First-principles data

According to DFT-LDA, BeCdSeTe [Pmm2] has a computed electronic band gap of 0.83 eV.
According to TASK, RbIrS2 [R-3m] has a computed electronic band gap of 1.01 eV.
At the LAK level, Li2ScO2F [P-3m1] shows a computed electronic band gap of 4.86 eV.
At the HISS level, KAu2SbSe4 [I-42m] (on the lattice of KAg2SbSe4) shows a computed electronic band gap of 0.00 eV.